DFT results

missing oxygen atom with 2 added hydrogen atoms near the monolayer-WS2/amorphous-HfO2 interface, depth in a-HfO2 = 1.1 Å, relative to interface 1 by HISS (remark: one site in one model; a metastable level in HSE06; the same calculation in HSE06 missed its lab check) -> Fermi level at the +1/0 charge-state crossover, relative to the monolayer WS2 VBM 1.30 eV